DFT results

According to DFT-r2SCAN, an In atom (bonded to 6 O; 3.65 Å from the defect) at an O vacancy (charge +2; the missing O was bonded to 2 In and 2 Zn; nearest metals Zn at 1.6 Å, Zn at 1.9 Å, In at 2.5 Å, In at 2.6 Å and Ga at 3.0 Å) in amorphous InGaZnO4 cooled from the melt at 270 K/ps (remark: such values missed their lab check, which had only other elements; a learned potential made the glass; includes a lasting rearrangement of the glass) has a ¹¹⁵In quadrupolar coupling constant C_Q of 172 MHz and a ηQ of 0.82.

At the DFT-PBEsol level, the band of the rock of CH3 bonded to C (mixed with the skeletal bend at C bonded to three C and N; the 4th highest in wavenumber of 4 such; one mode per cell) at the reacting site after the step O-H* + Mo(NtBu)2(NMe2)2 → O-Mo(NtBu)2(NMe2)* + HNMe2 on α-cristobalite SiO2(101) with a single-silanol density of 4.9 nm⁻² (in-plane cell area of 1.6 nm²) (remark: such values missed their lab check in r2SCAN+rVV10; the product may have lower forms; less sure, as it couples to atoms that were held) shows a harmonic normal-mode frequency of 553 1/cm.